DFT results

According to r2SCAN on r2SCAN+rVV10 geometries, the reaction Si-C + H2O → Si-OH + H-C of one molecule with one Si-C bond in amorphous SiBCN network in which 8% of the atoms are hydrogen (simulation cell Si28B24N54C8H10) (a single typical 1.81 Å bond between the attacked Si (bound to 2 N, 2 C) and the leaving C (bound to 2 B, 2 Si, angles to the bond 81°, 104°, 132°)) (remark: not checked against measurements; the glass is a bond-switching model; this glass's gap and easiest reactions may be those of defects) has an encounter complex energy relative to the infinitely separated molecule and glass of -0.53 eV. According to rev-vdW-DF2 on r2SCAN+rVV10 geometries, the reaction Si-N + HF → Si-F + H-N of one molecule with one Si-N bond in hydrogenated amorphous silicon nitride (a-SiN:H, 20 at.% H, Si44N62H26 supercell) (at one 1.78 Å bond chosen for a low-lying TS, where the attacked Si has 4 N neighbors and the leaving N has 1 H and 2 Si, at 112° and 133° to the bond) (remark: not checked against measurements; the glass is a bond-switching model) has an encounter complex energy relative to the infinitely separated molecule and glass of -0.52 eV.